Simulation summary

According to r²SCAN, PbRuSe4 (space group Cmmm, orthorhombic) (remark: doubtful: it includes the strain energy of another functional's geometry) has a ΔE_f of -0.01 eV/atom. At the GGA-PBE level, ilmenite-type MnGeO3 (space group R-3, rhombohedral) shows a ΔE_f of -1.56 eV/atom. At the GGA-PBEsol level, Hf4CN (space group I-4m2, tetragonal) ((001) biaxial strain, ε = -1.5%) shows a volume of 15.3 Å^3/atom. According to GGA-PBEsol, 2H-ZnSe has a lattice parameter along the a axis of 3.979 Å, a lattice parameter c of 6.540 Å, a calculated density of 5.345 g/cm^3 and a mean distance to the closest neighbouring atom of 2.441 Å. As measured, ZnSe (P63mc) has a = 4.003, c = 6.54 Å (wurtzite) and a density of 5.28 g/cm³ (wurtzite).